| formula | space group | case | theory | remark | result | experiment |
|---|---|---|---|---|---|---|
| KCu$_3$Sb$_2$ (potassium copper antimonide) | No. 12 | - | r2SCAN meta-GGA | - | average volume per atom 21.9 Å³ per atom | - |
| Ni$_5$Ge$_2$ (nickel germanide) | No. 185 | interstitial Ag | r2SCAN meta-GGA | with one Ni atom pushed out of its site, with the framework broken | Ag–host binding energy for a single guest atom -1.45 eV | - |
| MgPtZn intermetallic | No. 63 | (130) face | r2SCAN meta-GGA | - | work function Φ 4.15 eV | - |
| Lu$_2$MgS$_4$ (lutetium magnesium sulfide) | No. 62 | - | r2SCAN meta-GGA | - | volumetric mass density 5.45 g/cm3; energy above the convex hull of competing phases 77 meV per atom; atomization energy per atom 5.22 eV/atom | - |
| wurtzite-stannite SnHgAg$_2$S$_4$ | - | - | r2SCAN+rVV10 | - | shear modulus 12 GPa; Young modulus 34 GPa | - |
| ZrTaN (zirconium tantalum nitride) | No. 129 | - | GGA-PBEsol | - | shear modulus 102 GPa; Young modulus 267 GPa | - |
| SrCaSi$_3$ (strontium calcium silicide) | No. 63 | (131) face | r2SCAN meta-GGA | - | work function Φ 3.46 eV | - |
| Ba$_6$ZrO$_8$ (barium zirconium oxide) | No. 225 | - | derived from HSE06, and from the study of self-trapping (r2SCAN, with the carrier's self-interaction removed), with any spin-orbit correction | - | calculated separation of the self-trapped hole level from the CBM (any SOC correction included in the gap) 2.50 eV | - |
| Sc$_3$CO$_2$ (010) | No. 71 | - | r2SCAN meta-GGA | on (010), next to C and Sc | r2SCAN E$_{act}$ for surface dissociation of N$_2$ (gas-phase initial state) 0.85 eV; r2SCAN energy of N$_2$ fragments coadsorbed on neighboring sites 0.58 eV | - |
| HgAlSbTe | R3m | - | r2SCAN+rVV10 | - | volumetric mass density 6.26 g/cm3; energy above the convex hull of competing phases 42 meV per atom; atomization energy per atom 2.66 eV/atom | - |
| FeHfI$_6$ (iron hafnium iodide) | No. 163 | - | r2SCAN+rVV10 | the magnetic order is undecided | maximum local moment m$_{max}$ 3.53 Bohr magnetons; saturation magnetization 0.00 T | - |
| LaPdCd intermetallic | No. 189 | - | r2SCAN meta-GGA | - | shear modulus 25 GPa; Young modulus 67 GPa | - |
| La$_2$Ga$_6$Al intermetallic | No. 164 | - | r2SCAN meta-GGA | - | average volume per atom 20.5 Å³ per atom | - |
| TbAg4Cd | F-43m | - | r2SCAN meta-GGA | - | bulk modulus K 92 GPa | - |
| Ca$_4$Os$_6$O$_{19}$ (calcium osmium oxide) | No. 197 | - | r2SCAN meta-GGA | - | maximum local moment m$_{max}$ 0.59 Bohr magnetons; saturation magnetization 0.00 T; FM stabilisation energy against the most favourable competing order -20 meV per magnetic atom | - |
| m-ZrLi$_2$O$_3$ | - | - | an optimally tuned hybrid (PBE-based) | - | optimally tuned α$_{SR}$ 27.0 %; spread of the Wannier function used for tuning 1.05 Å² | - |
| CaC$_2$-III | No. 12 | - | r2SCAN+rVV10 | - | volumetric mass density 2.22 g/cm3; energy above the convex hull of competing phases 104 meV per atom; atomization energy per atom 6.02 eV/atom | density 2.17 g/cm³ (III, X-ray density) |
| Bi6SbO12 | R-3 | - | r2SCAN meta-GGA | - | magnetization M 0.00 Bohr magnetons per atom | - |
| Y$_2$Ni$_4$Ga$_3$ intermetallic | No. 166 | - | r2SCAN meta-GGA | - | volumetric mass density 7.39 g/cm3; energy above the convex hull of competing phases 158 meV per atom; atomization energy per atom 4.36 eV/atom; N(E$_F$) 0.69 per eV per atom | - |
| CrCoP (chromium cobalt phosphide) | No. 62 | - | r2SCAN meta-GGA | the magnetic order is undecided | magnetization M 0.47 Bohr magnetons per atom | - |
| MgAlSi | Pnma | - | r2SCAN meta-GGA | - | magnetization M 0.00 Bohr magnetons per atom | - |
| Sc2PdIn | P4/mmm | neutral Sc vacancy, Sc-rich | r2SCAN meta-GGA | - | E$_f$ 1.59 eV | - |
| Fe$_2$PrGeC (112) | No. 63 | - | r2SCAN meta-GGA | - | energy of hydrogen adsorption with the regularized-restored SCAN (r²SCAN) functional -1.026 eV; CO adsorption energy using the regularized-restored SCAN (r²SCAN) functional -2.41 eV; E$_{ads}$(H) − E$_{ads}$(CO) (r²SCAN) 1.38 eV | - |
| Ga$_2$BiAs (gallium bismuth arsenide) | No. 115 | - | r2SCAN+rVV10 | - | average volume per atom 26.8 Å³ per atom | - |